DFT results

Calculations on Ba2Gd5Bi2Te5 (I4/mmm) with r²SCAN yield a density of 7.30 g/cm³, an energy above competing phases of 82 meV/atom, a cohesive energy of 4.39 eV/atom and a states at Fermi level of 0.45 per eV per atom.

With HSE06, we obtain for Ba2 Ga1 Ho1 Se5 (P-1, no. 2) a formation energy of -1.87 eV per atom.